r2SCAN on r2SCAN+rVV10 geometries predicts that a free-standing (101) slab of polar orthorhombic (Pca21) ZrO2 with 8 cation layers (polar axis c, at +3% biaxial strain, bare) (remark: not checked against measurements; includes the effect of the field from its faces' net charge; it may have no barrier to the lower form; only metastable) has a surface excess energy per unit area, averaged over both sides and referenced to the equally strained crystal of 1.654 J/m2 and an energy relative to the unstrained bulk monoclinic (P21/c) phase of 608.7 meV per cation.
r2SCAN+rVV10 predicts that a free-standing (101) film of 8 cation layers cut from polar orthorhombic (Pca21) HfO2 (polar axis c, with 1 NH3 taken up on each face per 36 Å² cell) (remark: not checked against measurements; includes the effect of the field from its faces' net charge; it may have no barrier to the lower form; only metastable) has a slab energy in excess of the bulk crystal and free NH3 at 0 K, divided by the total area of both surfaces of 1.536 J/m2, an excess energy over the bulk monoclinic (P21/c) polymorph and free NH3 molecules at 0 K of 480.9 meV per cation, a binding energy per adsorbed NH3 relative to the pristine film (negative for favorable binding) of -1.894 eV and an E − E_min (E_min: lowest energy found for this film) of 12 meV per cation.
one-shot HSE06 on r2SCAN+rVV10 orbitals and geometries gives a free-standing (110) film of 4 cation layers cut from tetragonal (P42/nmc) Hf0.5Zr0.5O2 (indexed on a 3.6 × 3.6 × 5.2 Å cell, Hf and Zr in alternate planes, with 2 × (O replaced by 2 F) on each face per 26 Å² cell) (remark: not checked against measurements; the film left that phase as it relaxed, and what it became depends on the search) a surface excess energy per unit area, averaged over the top and bottom surfaces and referenced to the crystal and free HF and H2O at 0 K of -1.612 J/m2 and a relative energy (references: monoclinic P21/c bulk, free HF and free H2O, 0 K) of -533.6 meV per cation.